DFT results

crystal & symmetry & system & theory & remark & work function [eV] \\
\hline
ZrAgAl & P$\bar{6}$m2 & (11$\bar{2}$0) surface, 6.7 Å film & DFT (r2SCAN) & - & 4.24 \\
Ta$_{2}$WB$_{2}$ & P4/mbm & (1 0 0) surface, 15.2 Å film & hybrid DFT (HSE06) & - & 4.24 \\
Cu$_{2}$SnTe$_{3}$ & Imm2 & (0 1 0) surface, 19.3 Å film & r2SCAN+SOC & - & 4.52 \\
Au$_{8}$In & C2/m & (1 0 0) surface, 12.9 Å film & DFT-PBEsol & - & 4.99 \\
AgIn4 & I4/mmm & (110) surface, 7.0 Å film & hybrid DFT (HSE06) & - & 4.06 \\
LaRu2B2 & - & (010) film, about 9 Å thick & DFT-PBEsol & - & 4.05 \\
Mg$_{2}$ScCu & I4/mmm & (1 0 0) surface, 4.5 Å film & DFT (r2SCAN) & - & 3.45 \\
SnGeTe3 & P-31m & sheet, 3 layers & BEEF-vdW & - & 5.18 \\
MgBi$_{2}$Te$_{4}$ & - & $\mathrm{Zr_{Bi}}$ in a sheet, 1 in 8 & DFT (r2SCAN) & doubtful & 4.20 \\
Hf$_{4}$InGaN$_{2}$ & P$\bar{6}$m2 & (11$\bar{2}$0) surface, 8.0 Å film & hybrid DFT (HSE06) & - & 3.35 \\
NbMoGe$_{4}$ & C2/m & (1 0 0) surface, 12.5 Å film & SCAN+rVV10 & - & 4.39 \\
VNiSi & Pnma & (1 0 0) surface, 11.8 Å film & DFT (r2SCAN) & - & 4.86 \\
Cr$_{8}$Co & I4/mmm & (1 1 0) surface, 11.9 Å film & r2SCAN+rVV10 & doubtful & 4.90 \\
BaMgGa$_{3}$ & - & (100)-oriented slab, about 14 Å thick & DFT (r2SCAN) & - & 3.42 \\
TaSi$_{2}$C$_{3}$ & P3m1 & (11$\bar{2}$0) surface, 5.6 Å film & DFT (r2SCAN) & - & 4.40 \\
FeSb$_{2}$ & Pnnm & (0 1 0) surface, 9.6 Å film & DFT-PBEsol & - & 4.69 \\